| Crystal | System | Theory | Remark | Result |
|---|---|---|---|---|
| nitrogen atom adsorbed on the clean (110) facet of GaAs | adsorbate density 0.74 nm^-2 | r2SCAN+rVV10 | a bond of the surface opens | E_def,surf 1.73 eV; interaction energy between the distorted adsorbate and distorted surface -4.97 eV; nonlocal dispersion component of E_ads -0.07 eV; ΔZPE_ads 0.09 eV; top harmonic vibrational wavenumber of the adsorbate 804 cm⁻¹ |
| octafluorocyclobutane adsorbed on bare CoSi2(111), ending in a Si-Co-Si trilayer | coverage 0.91 per nm², intact | r2SCAN+rVV10 | - | E_def,surf 0.00 eV; deformation energy of the adsorbate 0.00 eV; interaction energy between the distorted adsorbate and distorted surface -0.33 eV; nonlocal dispersion component of E_ads -0.28 eV |
| Ti(NMe2)4 adsorbed on bare NiAl(110) | coverage 1.08 per nm², intact | r2SCAN+rVV10 | - | E_def,surf 0.49 eV; deformation energy of the adsorbate 2.86 eV; interaction energy between the distorted adsorbate and distorted surface -5.02 eV; nonlocal dispersion component of E_ads -1.03 eV |
| Mo(C6H6)2 on Si0.5Ge0.5(100)-(2×1):H, one H on every dimer atom | molecularly adsorbed at 0.82 per nm² | r2SCAN+rVV10 | the gap nearly closes, so it's sensitive to the cell and method; one random arrangement of the alloy | E_def,surf 0.00 eV; deformation energy of the adsorbate 0.01 eV; interaction energy between the distorted adsorbate and distorted surface -0.60 eV; nonlocal dispersion component of E_ads -0.46 eV |
| SiMe3(OMe) adsorbed on a free monolayer of MoS2 | molecularly adsorbed at 0.72 per nm² | r2SCAN+rVV10 | - | E_def,surf 0.00 eV; deformation energy of the adsorbate 0.01 eV; interaction energy between the distorted adsorbate and distorted surface -0.44 eV; nonlocal dispersion component of E_ads -0.34 eV |
| benzene adsorbed on bare β-Mo2N(001) | coverage 0.69 per nm², intact | r2SCAN+rVV10 | the surface is metastable, as it has a lower form | E_def,surf 0.67 eV; deformation energy of the adsorbate 1.65 eV; interaction energy between the distorted adsorbate and distorted surface -5.04 eV; nonlocal dispersion component of E_ads -0.65 eV |
| hexafluoroacetylacetone (enol) adsorbed on β-Si3N4(0001) with 6.0 NH2 and 6.0 NH per nm² | coverage 0.67 per nm², intact | r2SCAN+rVV10 | at best metastable, as a reacted form is lower in r2SCAN+rVV10 | E_def,surf 0.86 eV; deformation energy of the adsorbate 1.62 eV; interaction energy between the distorted adsorbate and distorted surface -3.11 eV; nonlocal dispersion component of E_ads -0.52 eV |
| BMe3 adsorbed on TiN(111), with a full layer of NH in the places of the next N | molecularly adsorbed at 1.08 per nm² | r2SCAN+rVV10 | an idealized termination | E_def,surf 0.01 eV; deformation energy of the adsorbate 0.00 eV; interaction energy between the distorted adsorbate and distorted surface -0.45 eV; nonlocal dispersion component of E_ads -0.31 eV |
| SiH3(NiPr2) + bare siloxane-terminated α-quartz SiO2(0001) system | molecularly adsorbed at 0.70 per nm² | r2SCAN+rVV10 | - | E_def,surf 0.00 eV; deformation energy of the adsorbate 0.00 eV; interaction energy between the distorted adsorbate and distorted surface -0.45 eV; nonlocal dispersion component of E_ads -0.35 eV |
| Si2Cl6 adsorption on OH- and H-covered Si(100)-2×1, one OH and one H per dimer, all OH on the same side of the row | molecularly adsorbed at 0.85 per nm² | r2SCAN+rVV10 | - | E_def,surf 0.08 eV; deformation energy of the adsorbate 0.13 eV; interaction energy between the distorted adsorbate and distorted surface -0.82 eV; nonlocal dispersion component of E_ads -0.46 eV |
| tBuNH2 adsorbed on bare cubic TaN(100), distorted | molecularly adsorbed at 0.65 per nm² | r2SCAN+rVV10 | the thin slab distorts; the surface is metastable, as it has a lower form | E_def,surf 0.13 eV; deformation energy of the adsorbate 0.07 eV; interaction energy between the distorted adsorbate and distorted surface -1.86 eV; nonlocal dispersion component of E_ads -0.48 eV |
| amorphous Si2N2O surface (NH2: 1.7 nm⁻², OH: 3.4 nm⁻², NH: 3.4 nm⁻²) with adsorbed O3 | molecularly adsorbed at 0.85 per nm² | r2SCAN+rVV10 | the gap nearly closes, so it's sensitive to the cell and method; one small patch, and a learned potential made the glass; the surface is metastable, as it has a lower form; at best metastable, as a reacted form is lower in r2SCAN+rVV10 | E_def,surf 0.03 eV; deformation energy of the adsorbate 0.02 eV; interaction energy between the distorted adsorbate and distorted surface -0.59 eV; nonlocal dispersion component of E_ads -0.19 eV; ΔZPE_ads 0.03 eV; top harmonic vibrational wavenumber of the adsorbate 1154 cm⁻¹ |
| RuCpEt(CO)2 adsorbed on amorphous HfO2 with 6.7 OH per nm² | molecularly adsorbed at 0.84 per nm² | r2SCAN+rVV10 | one small patch, and a learned potential made the glass | E_def,surf 0.03 eV; deformation energy of the adsorbate 0.05 eV; interaction energy between the distorted adsorbate and distorted surface -1.15 eV; nonlocal dispersion component of E_ads -0.66 eV |
| SiMeCl3 adsorbed on hydroxylated monoclinic ZrO2(-111), with 4.5 bridging OH per nm² | coverage 0.75 per nm², intact | r2SCAN+rVV10 | partly dissociated, with a bond stretched by over 18%; at best metastable, as a reacted form is lower in r2SCAN+rVV10; a bond of the surface opens | E_def,surf 3.35 eV; deformation energy of the adsorbate 5.18 eV; interaction energy between the distorted adsorbate and distorted surface -10.34 eV; nonlocal dispersion component of E_ads -0.60 eV |
| (benzene)(1,3-cyclohexadiene)ruthenium adsorbed on bare Ru(0001) | coverage 0.99 per nm², intact | r2SCAN+rVV10 | partly dissociated, with a bond stretched by over 18%; at best metastable, as a reacted form is lower in r2SCAN+rVV10 | E_def,surf 0.26 eV; deformation energy of the adsorbate 5.48 eV; interaction energy between the distorted adsorbate and distorted surface -8.34 eV; nonlocal dispersion component of E_ads -1.33 eV |
| C2H6 adsorbed on Ge(100)-(2×1), with one H on each dimer atom | coverage 0.78 per nm², intact | r2SCAN+rVV10 | - | E_def,surf 0.00 eV; deformation energy of the adsorbate 0.00 eV; interaction energy between the distorted adsorbate and distorted surface -0.19 eV; nonlocal dispersion component of E_ads -0.15 eV |